At the ωB97M-V/SMD//B3LYP-D4 with no outer waters level, the [HfCl(OH)2(H2O)4]⁺ cation in water (pentagonal bipyramid, 2S+1 = 1) shows an IAO net charge q(Hf) of 1.63 e, a net charge on the Cl ligand from IAO population analysis of -0.56 e, a mean IAO fragment charge per aquo ligand of 0.20 e, an average IAO charge per hydroxide ligand of -0.44 e and a q_IAO(most positive H) of 0.445 e.
According to r2SCAN+rVV10, the removal of one surface atom as SiH2(g) on initially bare Si(100), with buckled dimers (p(2×2)), after adsorbing 8.5 H per nm² (1.18 nm² cell) (remark: not checked against measurements; a rebuilt layer, which a real surface needn't reach; an upper bound) has a ΔE_removal at the most favorable site found, with any ligands drawn from the surface of 4.85 eV.
According to r2SCAN-D4//ωB97X-D3(BJ), the Cl-loss channel forming SnO⁻ in DEA to gaseous SnOCl (remark: not checked against measurements) has a thermodynamic threshold (T = 0 K) of 1.32 eV.
At the r2SCAN+rVV10 level, In-doped polar orthorhombic ZrO2 (Pca2₁) with In on 6.25% of cation sites and charge-compensating vacancies on 1.56% of O sites ((111) layer biaxially strained by 0%, one Zr30In2O63 quasirandom cell, no configurational averaging) shows a CN_eff(In) of 6.2, a mean bond length of indium atoms of 2.186 angstrom, a CN_eff(Zr) of 6.7, a mean bond length of zirconium atoms of 2.144 angstrom, a CN_eff(O) of 3.4 and a mean bond length of oxygen atoms of 2.145 angstrom.